Calculations on CuPd2Mg6 in P-3m1 with PBEsol yield a mean atomic volume of 17.2 Å³ per atom.
With HSE06, we obtain for GePb8C in R3m a DOS near E_F (about ±0.2 eV) of 0.273 states/eV per atom.
Calculations on Ba4Sr6PdPt in C2/m with HISS yield a mean atomic volume of 52.2 Å³ per atom.
With AM05, we obtain for AlCdNO in Pmc2_1 a ⟨ε_∞⟩ of 5.205 and an isotropically averaged refractive index n(λ → ∞) of 2.281.